When CaCN2 (R-3m, rhombohedral) is calculated with r²SCAN (remark: doubtful: two programs disagree under PBEsol), the mean lattice thermal conductivity at 300 K is 15.97 W/(m K), the lattice thermal conductivity across the c axis at 300 K is 16.44 W/(m K), the lattice thermal conductivity along the c axis at 300 K is 15.02 W/(m K) and the mean lattice thermal conductivity at 300 K with a single isotope of each element is 16.20 W/(m K).